DFT results

At the harmonic transition-state theory on RPBE//rev-vdW-DF2 level, the reaction Mo(PhEt)2* → Mo(PhEt)* + PhEt* on Mo(321) precovered with 9.0 NH per nm² (1.67 nm² cell, PhEt: ethylbenzene) (remark: the saddle has no imaginary mode on a rigid slab; the layer rearranges into a higher form than its reference, and a lower one may exist; the search may have missed a lower arrangement of the layer; getting through the layer probably has a higher barrier; may be too fast, as any rise to the separated fragments isn't counted; the reactant is unbound in this method, so this means little) shows a log10 of the rate constant of the forward reaction in s⁻¹ at 200 °C of -13.7, a log10 of the rate constant of the forward reaction in s⁻¹ at 300 °C of -9.4 and a log10 of the rate constant of the forward reaction in s⁻¹ at 400 °C of -6.4.
According to HSE06 on r²SCAN geometries, a Ga atom (bonded to 4 O at 1.80 to 1.92 Å) in amorphous mixed oxide of indium, gallium and zinc in the atomic proportions 1:4:1 (defect-free, quenched sample 4) (remark: such values missed their lab check; a learned potential made the glass) has a C_Q (e²qQ/h) of ⁷¹Ga of -20.2 MHz.
According to hybrid DFT (HSE06), an O vacancy near the interface of amorphous La2O3 on amorphous SiO2 (3.3 Å into the amorphous SiO2 from interface 1, at a site bonded to 2 Si) (remark: one site in one model; this method missed its lab check) has a one third of the trace of the 29Si hyperfine tensor A, atom with the most spin, charge state +1 of -1107.3 MHz.
At the PBEsol on HSE06 geometries level, the Te_P–Si_Ga center in zinc-blende GaP (charge +1, spin 1/2, about C3v symmetry, nucleus: Ga with 4 P at 2.35 to 2.39 Å, 3.93 Å from the atom with the most spin, mean of 6 alike) (remark: this charge is never the stable one; the isotropic part lacks core polarization) shows an isotropic hyperfine parameter a(⁶⁹Ga) of 50.9 MHz and a ⁶⁹Ga anisotropic hyperfine parameter b (A∥ = a + 2b) of 3.90 MHz.
According to r²SCAN+rVV10 on r²SCAN geometries, one impact of a neutral 15 eV Ar atom on bare amorphous Al2O3 (incident along the normal, aimed at a point 0.1 Å from the highest atom, which is O, on a line that passes 0.10 Å from O at the top and 1.49 Å from Al 0.5 Å below the top, slab at 0 K) (remark: not checked against measurements; one trajectory, not a mean; a learned potential made the glass) has a residual energy change ΔE (relaxed slab and departed species at rest minus unperturbed slab and free projectile) of 1.82 eV.
At the rev-vdW-DF2//r²SCAN+rVV10 level, the removal of one surface atom as GaF3(g) on F adsorbed on clean GaN(10-10), coverage 8.1 nm⁻² (0.99 nm² cell) (remark: not checked against measurements; a rebuilt layer, which a real surface needn't reach; an upper bound) shows an E_removal (easiest site found, any ligands from the surface) of 4.79 eV.
According to HSE06-D3(BJ)//r²SCAN+rVV10, the reaction O-WF5* + N2H4 → O-WF4(NHNH2)* + HF (co-reactant's ligand exchange; following O-H* + WF6 → O-WF5* + HF; the grafted W is bonded to one O of the surface) on α-cristobalite SiO2(101) with 4.9 single silanols per nm² (1.63 nm² cell) (remark: not checked against measurements) has an adsorption energy before reaction (negative if bound) of -0.94 eV, an E(separated products) − E(separated reactants) of 0.37 eV, an E_rxn at the most stable site found (separated products vs. separated reactants) of -0.33 eV, a reaction energy from separated reactants to adsorbed products, before desorption of 0.03 eV and a desorption energy of the gaseous product of 0.34 eV.
According to hybrid DFT (HSE06), an O atom (bonded to 3 Al at 1.73 to 2.00 Å; 2.4 Å from the defect's centre; 2.1 Å into the amorphous Al2O3 from the interface) at Zn on Al's site (charge -1; 0.2 Å into the amorphous InGaZn4O7 from the interface) in a stack of amorphous Al2O3 on amorphous InGaZn4O7 (remark: one small model of the interface) has an IAO atomic charge of oxygen in the electronic ground state of -0.95 e.
According to r²SCAN with half a core hole, an O atom (neighbours Zn at 1.99 Å (which has 4 O), Zn at 2.07 Å (4 O), In at 2.10 Å (5 O), In at 2.11 Å (5 O)) in amorphous In-Zn oxide (In:Zn = 1:2) (defect-free, quenched sample 6, 1 eV broadening, energy scale calibrated to ZnO's measured peak) (remark: not checked against measurements; a learned potential made the glass) has an O K-edge XAS peak cross-section (1st of 3 peaks) of 0.92 Mb, an O K-edge XAS peak cross-section (peak 2 of 3) of 0.83 Mb and an O K-edge XAS peak height (absolute cross section, 3rd of 3 peaks) of 1.00 Mb.
According to optB86b-vdW on r²SCAN geometries, solute Re atoms in ZrC (space group Fm-3m) (rich limits set by the pure elements or spontaneous vacancies, ignoring other compounds) (remark: not checked against measurements) has a Zr-rich equilibrium activation enthalpy of interstitial diffusion, with its most stable site as the zero of energy of 7.03 eV and a C-rich equilibrium activation enthalpy of interstitial diffusion, with its most stable site as the zero of energy of 8.22 eV.
At the LAK on r²SCAN geometries level, an In atom (bonded to 6 O; 3.07 Å from the defect) at an O vacancy with one H 4.4 Å away (charge -1; as H on metal; the missing O was bonded to 2 In and 2 Zn; the metals nearest to the vacant site are In at 1.8 Å, In at 2.0 Å, Zn at 2.2 Å, Zn at 3.2 Å and In at 3.5 Å) in amorphous oxide of In and Zn in the atomic ratio 2:1 (remark: such values missed their lab check, which had only other elements; a learned potential made the glass; the structure isn't a minimum in HSE06; it may ionize in a larger cell; metals trap two of the electrons, and in HSE06 such forms are almost never as stable as charge +1) shows a C_Q (e²qQ/h) of ¹¹⁵In of 110 MHz.
According to DFT (r2SCAN), a Ga atom (neighbours O at 1.87, 1.89 and 1.92 Å; H at 1.68 and 1.79 Å; nearest metal Ga at 3.15 Å; 1.59 Å from the defect) at an O vacancy holding two H (charge 0; as two H on metals; the missing O was bonded to 2 In and 2 Ga; nearest metals Ga at 1.6 Å, Ga at 1.9 Å, In at 2.9 Å, In at 3.4 Å and In at 3.5 Å) in amorphous mixed oxide of indium, gallium and zinc in the atomic proportions 3:2:1 (remark: not checked against measurements; a learned potential made the glass; includes a lasting rearrangement of the glass; with the core hole its sign may differ) has an initial-state Ga 1s binding energy relative to the average for gallium in the defect-free film of 0.56 eV and a ΔEB(Ga 1s, initial state) with respect to the same site in the defect-free cell of 0.45 eV.